Computed values

1. Ni2PtGa3 (P212121, #19): r2SCAN theoretical density 10.89 g/cm3, E_hull (compound itself excluded from the hull) 23 meV atom⁻¹, atomization energy per atom 4.39 eV atom⁻¹, Fermi-level density of states 0.29 per eV per atom
2. rhenium triiodide (C2/m, #12): r2SCAN+rVV10 G 6 GPa, tensile modulus 15 GPa